At the transition-state theory on HSE06-D3(BJ)//r2SCAN+rVV10 level, the reaction SiHCl3(g) → SiCl3* + H* (dissociative adsorption) at the two atoms of the upper terrace's last dimer (bare Si and bare Si) on otherwise hydrogen-covered silicon (001)-(2×1) surface with SB steps in the rebonded configuration (4.73 nm² cell) (remark: r2SCAN+rVV10 missed its lab check on barriers) shows a log10 of the rate of crossing the barrier in s⁻¹ (from the gas at 1 Torr, per free site, 400 °C) of 1.6, a log10 of the rate of crossing the barrier in s⁻¹ (from the gas at 1 Torr, per free site, 600 °C) of 1.6, a log10 of the rate of crossing the barrier in s⁻¹ (from the gas at 1 Torr, per free site, 800 °C) of 1.6, a log10 of the rate of crossing the barrier in s⁻¹ (from the gas at 1 Torr, per free site, 1000 °C) of 1.6, a log10 of the rate constant of crossing the barrier in s⁻¹ (from the adsorbed state, 400 °C) of 9.0 and a log10 of the rate constant of crossing the barrier in s⁻¹ (from the adsorbed state, 600 °C) of 9.6.

According to transition-state theory on r2SCAN+rVV10, the ligand transfer F* + BCl3 → Cl* + BFCl2, which hands Cl to a top Si atom (originally bonded to 3 O and 1 F) on α-cristobalite SiO2(101) with 4.9 F per nm² (1.63 nm² cell) (remark: this method missed its lab check on barriers) has a log10 of the rate of crossing the barrier in s⁻¹ (from the gas at 1 Torr, per free site, 150 °C) of -12.8, a log10 of the rate of crossing the barrier in s⁻¹ (from the gas at 1 Torr, per free site, 250 °C) of -10.2, a log10 of the rate of crossing the barrier in s⁻¹ (from the gas at 1 Torr, per free site, 350 °C) of -8.4, a log10 of the rate constant of crossing the barrier in s⁻¹ (from the adsorbed state, 150 °C) of -5.6, a log10 of the rate constant of crossing the barrier in s⁻¹ (from the adsorbed state, 250 °C) of -2.4 and a log10 of the rate constant of crossing the barrier in s⁻¹ (from the adsorbed state, 350 °C) of -0.2.